According to ωB97M-V//ωB97X-D3(BJ), gaseous GeMe3F (name: fluorotrimethylgermane) has a C 2p component of the MO emptied upon vertical ionization of 63 %, a Ge 4p component of the MO emptied upon vertical ionization of 13 %, a F 2p component of the MO emptied upon vertical ionization of 10 %, a H 1s component of the MO emptied upon vertical ionization of 8 % and a √⟨r²⟩ of the orbital emptied upon vertical ionization of 1.9 Å. At the ωB97M-V//ωB97X-D3(BJ) level, gaseous Si(CH2Ph)F3 (name: (benzyl)trifluorosilane) shows a C 2p component of the MO emptied upon vertical ionization of 94 % and a √⟨r²⟩ of the orbital emptied upon vertical ionization of 2.0 Å. At the ωB97M-V//ωB97X-D3(BJ) level, gaseous La(vinyl)Cl2 (name: dichloro(vinyl)lanthanum) shows a C 2p component of the MO emptied upon vertical ionization of 58 %, a La 5d component of the MO emptied upon vertical ionization of 13 %, a H 1s component of the MO emptied upon vertical ionization of 10 %, a C 2s component of the MO emptied upon vertical ionization of 8 %, a Cl 3p component of the MO emptied upon vertical ionization of 4 % and a vacated-MO fraction outside the free atoms' occupied AO shells (vertical ionization) of 4 %. At the ωB97M-V//ωB97X-D3(BJ) level, gaseous C2H4 (name: ethylene) shows a C 2p component of the MO emptied upon vertical ionization of 96 % and a √⟨r²⟩ of the orbital emptied upon vertical ionization of 1.2 Å.